crystal & case & theory & remark & result \\
\hline
the aqueous cleavage of the Ti-N bond of Ti(OH)3-NHTi(OH)3 (a cluster model of the oxidised surface of a nitride of Ti) by acid hydrolysis with H3O⁺ & 3 further explicit waters, etchant at 1 mol/L, hydrolysis & ωB97M-V/C-PCM//B3LYP-D4 & this method missed its lab check; the change with temperature is unreliable; rough, as its top isn't a saddle; the metal has fewer neighbors than in many solids, so may react far more easily than its film; the metal may hold too few waters; ωB97M-V's barriers on metals are below measured ones; forms with a further bridge, which can be much lower, were left out & log10 of the Eyring rate per bond in s⁻¹ (80 °C, 1 mol/L of etchant) 8.2; log10 of the Eyring rate per bond in s⁻¹ (160 °C, 1 mol/L of etchant) 9.1 \\
SiCl2 adsorbed on Si-terminated Mo3Si(110) precovered with 11.8 O per nm² & simulation cell of 1.35 nm² in the surface plane & rev-vdW-DF2 & this method missed its lab check on clean surfaces; the surface itself rearranges; the layer rearranges into a higher form than its reference, and a lower one may exist; the layer has a lower arrangement that the search missed & adsorption energy (negative if bound) -1.81 eV; change in adsorption energy from the clean surface (positive if weaker) 0.57 eV \\
Rh(CH2CHCH2)3* → Rh(CH2CHCH2)2* + CH2CHCH2* on Rh(111) with 1.9 CH2CHCH2/nm² preadsorbed & simulation cell of 1.57 nm² in the surface plane & harmonic transition-state theory on RPBE//rev-vdW-DF2 & the barrier may be far too high, as the path may not begin at the reactant's lowest pose; DFT didn't follow the whole path; may be too fast, as any rise to the separated fragments isn't counted; the reactant is unbound in this method, so this means little & log10 of the forward rate constant in s⁻¹ (200 °C) 10.4; log10 of the forward rate constant in s⁻¹ (300 °C) 10.9; log10 of the forward rate constant in s⁻¹ (400 °C) 11.2 \\
Si-C bond of SiF3-CH2Cl cleaved by water in aqueous solution (a cluster model of an as-made or plasma-treated low-k film) & associative reaction in pure water with 3 more waters included explicitly & PBE0-D3(BJ)/SMD//B3LYP-D4 & this method missed its lab check; no saddle was found, so a constrained structure stands in for it & Gibbs energy of the first transition state relative to the separated reactants (Si-O forms, 25 °C) 22.8 kJ/mol \\
reaction Ir(hfac)(CO)2(g) + 5/4 N2H4(g) → Ir(s) + CF3CHO(g) + 2 HCN(g) + 3 CO(g) + 1/4 N2(g) + 3 HF(g) & hfac: hexafluoroacetylacetonate & CCSD(T) with measured sublimation enthalpies & - & reaction enthalpy at 298 K 1.09 eV \\
baddeleyite-type HfO2 & Ta-Ba pair (TaHf–BaHf), charge -2, spin 1/2, about C1 symmetry, nucleus: Ba with 7 O at 2.36 to 2.59 Å, part of the defect, 3.35 Å from the atom with the most spin & HSE06 & the sign means little, as η is near 1 & quadrupole coupling eQVzz/h of ¹³⁷Ba -86.5 MHz; field-gradient asymmetry η 0.91 \\
Sn-doped InAs (F-43m, 6.25% of As sites substituted, 1.1×10²¹ cm⁻³) & non-SOC calculation, ordered array of charge-neutral dopants, undoped r2SCAN+rVV10 cell parameters & r²SCAN & the same calculation in HSE06 missed its lab check & calculated change in the band gap on doping (between the host-like band edges) -0.097 eV \\
amorphous multicomponent oxide with In, Ga and Zn cations in a mole ratio of 1:1:2 & H atom (neighbours Zn at 1.63 Å (which has 2 O), Ga at 1.77 Å (4 O); nearest O at 2.38 and 2.54 Å) at an O vacancy with one H 2.1 Å away (charge 0; as H on metal; the missing O was bonded to 1 In, 1 Ga and 2 Zn; the metals nearest to the vacant site are Zn at 1.6 Å, Zn at 1.9 Å, In at 2.2 Å, Ga at 3.0 Å and Ga at 3.5 Å) & HSE06 on r2SCAN geometries & a learned potential made the glass; it may ionize in a larger cell; this form is never the stable one in HSE06 & net s spin on the atom (in its PAW sphere) 0.020 electrons \\